CdAlTlTe4 in I-4 | SevenNet-l3i5 (machine-learned potential) (remark: without LO-TO splitting) | highest optical phonon frequency at Γ 288 cm^-1
LaBi₂AlO₆ in No. 146 | MACE-MPA-0 (machine-learned potential) (remark: without LO-TO splitting) | highest optical phonon frequency at Γ 599 cm^-1